First-principles data

Calculations on InMgTiCl<sub>6</sub> (P312) with PBEsol yield a density ρ of 2.806 g/cm^3, a mean nearest-neighbour distance of 2.493 angstrom, a lattice parameter a of 6.378 angstrom and a mean distance between the magnesium site and the 6 closest atoms of 2.488 angstrom.
Calculations on Ga<sub>3</sub>AlPAs<sub>3</sub> (Pmm2) with r²SCAN yield a density ρ of 4.609 g/cm^3, a mean nearest-neighbour distance of 2.425 angstrom, a lattice parameter a of 3.975 angstrom, a lattice parameter b of 3.976 angstrom, a cell length c of 11.21 angstrom and a mean distance between the arsenic site and the 4 closest atoms of 2.446 angstrom.
With r²SCAN, we obtain for Cd<sub>4</sub>Sb<sub>2</sub>Se (I4/mmm) a density ρ of 6.195 g/cm^3, a mean nearest-neighbour distance of 2.688 angstrom, a lattice parameter a of 5.411 angstrom, a cell length c of 14.14 angstrom and a mean distance between the selenium site and the 6 closest atoms of 2.692 angstrom.
With PBEsol, we obtain for Lu<sub>2</sub>O<sub>2</sub>Cl<sub>5</sub> (Cmmm) a density ρ of 4.293 g/cm^3, a mean nearest-neighbour distance of 2.388 angstrom, a lattice parameter a of 7.973 angstrom, a lattice parameter b of 13.25 angstrom, a cell length c of 4.095 angstrom and a mean distance between the lutetium site and the 2 closest atoms of 2.051 angstrom.
Calculations on FeCo<sub>3</sub>N (Pm-3m) (uniaxial strain ε = +1.2% along [110]) with PBEsol yield a density ρ of 8.146 g/cm^3, a mean nearest-neighbour distance of 1.994 angstrom, a shortest N–neighbor distance in the first coordination shell of 1.838 angstrom, a maximum first-shell bond length around nitrogen of 1.849 angstrom and an average transverse strain of -0.364 %.
Calculations on Rb2SbSeCl5 (I4mm) with HSE06 yield a density ρ of 3.182 g/cm^3, a mean nearest-neighbour distance of 2.717 angstrom, a lattice parameter a of 7.300 angstrom, a cell length c of 10.75 angstrom and a mean distance between the antimony site and the 6 closest atoms of 2.453 angstrom.
Calculations on Sn2As2Se5 (P-3m1) (P-3m1 order with 14% unlike pairs) with r2SCAN+rVV10 yield a density ρ of 5.663 g/cm^3, a mean nearest-neighbour distance of 2.705 angstrom, a lattice parameter a of 3.909 angstrom and a cell length c of 34.67 angstrom.
With PBEsol, we obtain for MnSe2 (Cmmm) a density ρ of 6.210 g/cm^3, a mean nearest-neighbour distance of 2.388 angstrom, a lattice parameter a of 7.978 angstrom, a lattice parameter b of 7.980 angstrom, a cell length c of 3.576 angstrom and a mean distance between the selenium site and the 3 closest atoms of 2.394 angstrom.
Calculations on BeAg2PbS4 (I-42m) with r²SCAN yield a density ρ of 5.325 g/cm^3, a mean nearest-neighbour distance of 2.283 angstrom, a lattice parameter a of 5.385 angstrom, a cell length c of 12.05 angstrom and a mean distance between the lead site and the 4 closest atoms of 2.568 angstrom.
Calculations on Ti4Pd4Cu4Ga2AlIn (I-42m) with r²SCAN yield a density ρ of 8.195 g/cm^3, a mean nearest-neighbour distance of 2.616 angstrom, a lattice parameter a of 6.181 angstrom, a cell length c of 12.23 angstrom and an average Ti-site bond length (first coordination sphere) of 2.781 angstrom.
Calculations on Tl<sub>2</sub>NaSmCl<sub>6</sub> (Fm-3m) with PBEsol yield a density ρ of 4.496 g/cm^3, a mean nearest-neighbour distance of 2.855 angstrom, a lattice parameter a of 10.55 angstrom and a mean distance between the thallium site and the 12 closest atoms of 3.730 angstrom.
With r²SCAN, we obtain for Mg2Pt4AlGa3 (C2) a density ρ of 10.61 g/cm^3, a mean nearest-neighbour distance of 2.581 angstrom, a lattice parameter a of 8.104 angstrom, a lattice parameter b of 19.18 angstrom, a cell length c of 5.899 angstrom and a conventional unit cell angle β of 133.4 °.
With r²SCAN, we obtain for BaHg<sub>2</sub>BiSb (P2<sub>1</sub>/m) a density ρ of 8.920 g/cm^3, a mean nearest-neighbour distance of 3.056 angstrom, a lattice parameter a of 5.650 angstrom, a lattice parameter b of 4.894 angstrom, a cell length c of 11.73 angstrom and a conventional unit cell angle β of 93.75 °.
With r²SCAN, we obtain for Sb2RuFeO6 (Cm) a density ρ of 6.168 g/cm^3, a mean nearest-neighbour distance of 1.985 angstrom, a lattice parameter a of 5.805 angstrom, a lattice parameter b of 5.684 angstrom, a cell length c of 8.106 angstrom and a conventional unit cell angle β of 91.78 °.
With r²SCAN, we obtain for barium digermanate (C2/m) a density ρ of 6.080 g/cm^3, a mean nearest-neighbour distance of 1.934 angstrom, a lattice parameter a of 16.38 angstrom, a lattice parameter b of 3.847 angstrom, a cell length c of 9.556 angstrom and a conventional unit cell angle β of 99.30 °.
When FeIr3 (chengdeite, Pm-3m) is measured, the density is 19.3 g/cm³ (X-ray density). With r²SCAN, we obtain for FeIr3 (P63/mmc) (remark: not the ground state) a density ρ of 18.97 g/cm^3, a mean nearest-neighbour distance of 2.666 angstrom, a lattice parameter a of 5.425 angstrom, a cell length c of 4.345 angstrom and a mean distance between the iron site and the 12 closest atoms of 2.689 angstrom.